Calculated properties

crystal; case; theory; remark; core-level Al 2p binding-energy shift (relative to the same atom without the defect) [eV]; initial-state part of the Al 2p shift (relative to the same atom without the defect) [eV]; final-state (screening) part of the Al 2p shift (relative to the same atom without the defect) [eV]
Al₂O₃ on (0001) 4H-SiC; "Al atom (bonded to 4 O at 1.80 to 1.98 Å and 1 Al at 2.71 Å; 1.5 Å from the defect's centre; 1.5 Å into the amorphous Al2O3 from the interface at the C face (000-1) of 4H-SiC) at an O vacancy (charge 0; 2.1 Å into the amorphous Al2O3 from the interface at the C face (000-1) of 4H-SiC) in a stack"; PBEsol ΔSCF on HSE06 geometries; "atoms' shifts narrowly missed their lab check; one small model of the interface; the frozen core made Al's shifts 12% off in test molecules"; -0.80; -0.17; -0.63